Computed values

CsRb2LaF6(010) slab in #12, film thickness 10.5 Å by HSEsol -> calculated band-gap energy 6.76 eV
CsIF(101) slab in #139, film thickness 8.5 Å by HSE -> calculated band-gap energy 2.91 eV
CoI3 in #148, two-dimensional (2D) nanosheet, 3-layer-thick film by HSE12s+SOC -> calculated band-gap energy 1.46 eV
Zr4GeC2As(11-20) slab in #187, film thickness 5.0 Å by r²SCAN -> calculated band-gap energy 0.00 eV
Ni5Ge(100) slab in #12, film thickness 11.0 Å by r²SCAN -> calculated band-gap energy 0.00 eV
Mn4Co3Ni in #123 by DFT-LDA -> calculated band-gap energy 0.00 eV
BaIrRh2In4 in R-3m by r2SCAN+SOC -> calculated band-gap energy 0.00 eV
Co7Ga3(110) slab in #12, film thickness 7.6 Å by optPBE-vdW -> calculated band-gap energy 0.00 eV
Mg2GeSiN4 in Pmn21 by HSE -> calculated band-gap energy 4.00 eV
Ca2SnS4 in Pbam, (100) surface, 17.6 Å film by r2SCAN+D3(BJ) -> calculated band-gap energy 0.71 eV; vs observed: bulk Ca2SnS4 (orthorhombic): band gap 2.32 eV
VW3Cr4 in #123 by GGA-PBEsol -> calculated band-gap energy 0.00 eV
Y4Ru3Ni(100) slab in #139, film thickness 4.7 Å by HISS -> calculated band-gap energy 0.00 eV